Computed values

Formula & Case & Functional & Remark & Core-level O 1s binding energy (from the vacuum level of the adsorbate-free surface, calibrated to one measured line) [eV] & Core-level O 1s binding-energy shift (relative to the substrate's own line) [eV] \\
\hline
α-cristobalite SiO2(101) with 4.9 single silanols per nm² & surface O atom (bonded to H and Si, and to Hf of the adsorbate; level with the adsorbate-free surface's top heavy atom) beside the adsorbed product of the step O-HfCl3* + tBuOH → O-HfCl2(OtBu)* + HCl (earlier: HfCl4 binds at O-H and loses Cl as HCl), coverage 0.61 per nm² & PBEsol ΔSCF on r²SCAN+rVV10 geometries & its lab check passed, but had no case like this; the product may have lower forms & 539.23 & 1.29 \\